At the r²SCAN on HSE06 geometries level, Ti on Hf's site next to interstitial O in monoclinic HfO2 [P21/c] (charge -1, spin 1/2, about C1 symmetry, nucleus: Hf with 7 O at 2.05 to 2.25 Å, 3.16 Å from the atom with the most spin) (remark: this charge is never the stable one; the isotropic part lacks core polarization) shows an isotropic hyperfine coupling constant of ¹⁷⁷Hf of -11.1 MHz and a ¹⁷⁷Hf anisotropic hyperfine parameter b (A∥ = a + 2b) of -0.39 MHz.